Simulation summary

phonons alone in r²SCAN, at 300 K predicts that intermetallic Sc₂TcCu [P4/mmm] has a mean free path of electrons at 300 K in r2SCAN of 7.3 nm.
phonons alone in r²SCAN, at 300 K predicts that Zr₂Si₂AsTe [P4/nmm] has a mean free path of electrons at 300 K in r2SCAN of 10.7 nm.
phonons alone in r²SCAN, at 300 K predicts that titanium vanadium carbide (Ti₃VC₄) [Pm3̄m] has a mean free path of electrons at 300 K in r2SCAN of 5.3 nm.